Computed values

PBEsol ΔSCF on r2SCAN+rVV10 geometries gives a surface Mo atom (bonded to 10 Mo, and to S of the adsorbate; level with the adsorbate-free surface's top heavy atom) beside intact adsorbed SO2 on adsorbate-free Mo (110) facet (coverage 0.89 per nm²) (remark: at best metastable, as a reacted form is lower) a Mo 3d5/2 binding energy (referenced to the Fermi level, calibrated to one measured line) of 227.48 eV and a Mo 3d5/2 core-level shift with respect to the substrate line of -0.42 eV.